When Pb2PdBr6 (P21/c) is calculated with r2SCAN+rVV10, the elastic constant (C11) is 40.8 GPa, the elastic constant (C12) is 17.6 GPa, the elastic constant (C13) is 26.7 GPa, the elastic constant (C22) is 34.9 GPa, the elastic constant (C23) is 26.1 GPa and the elastic constant (C33) is 39.4 GPa.